Within HSE, the Cd_{Ga}-Va_{N} complex in wurtzite GaN in P6₃mc (charge +1, spin 1/2, about Cs symmetry, nucleus: Ga with 4 N at 1.93 to 1.99 Å, 6.23 Å from the atom with the most spin, mean of 2 alike) (remark: this charge is never the stable one; rough, as it's sensitive to the k-mesh; the isotropic part lacks core polarization) is found to have an isotropic hf interaction constant a of ⁶⁹Ga of 21.8 MHz and a b(⁶⁹Ga) (axial hf term, A∥ = a + 2b) of 1.43 MHz.